Q: What does PET-MAD-S 1.6 (machine-learned potential) give for tetragonal Ag5F4Cl (I4/m)?
A: The formation energy is -1.07 eV per atom.

Q: What does PET-OMat-S (machine-learned potential) give for cubic VMnFeGa (F-43m)?
A: The formation energy is -0.25 eV per atom.

Q: What does HSE06 give for orthorhombic TaW5Cr (Fmm2)?
A: The formation energy is 0.17 eV per atom.

Task: estimate the LDA result for HfSeTe (I212121) (remark: doubtful: it includes the strain energy of another functional's geometry).
Answer: formation energy -0.60 eV per atom

Q: What does HSE06+D3(BJ) give for triclinic C8H7BrO2Ru (P-1) (remark: doubtful: it includes the strain energy of another functional's geometry)?
A: The formation energy is -0.27 eV per atom.

Q: What does PBEsol give for tetragonal Hf4NbFe5 (P4/mmm) (spins ferromagnetic)?
A: The formation energy is -0.31 eV per atom.

Task: estimate the PBEsol result for rhombohedral Sn2Zn3S3Se2 (R3m).
Answer: formation energy -0.49 eV per atom

Q: What does HSE06 give for tetragonal SrFeAlSe4 (P4/nbm)?
A: The formation energy is -1.19 eV per atom.

Q: What does HSE06 give for tetragonal SrMoNO2 (P4/mmm) (remark: doubtful: it includes the strain energy of another functional's geometry)?
A: The formation energy is -1.85 eV per atom.

Task: estimate the WC result for orthorhombic MnFe3Ni8 (Fmmm) (remark: doubtful: it includes the strain energy of another functional's geometry).
Answer: formation energy -0.05 eV per atom

Task: estimate the LDA result for tetragonal Cu5Zn4In (P4/mmm) (remark: doubtful: it includes the strain energy of another functional's geometry).
Answer: formation energy -0.09 eV per atom

Q: What does WC give for tetragonal Mn2AgAl3 (P4/mmm)?
A: The formation energy is -0.20 eV per atom.